Crystal, System, Method, VBM depth below vacuum [eV]
Ba3SO6, sheet, DFT-PBE, 4.41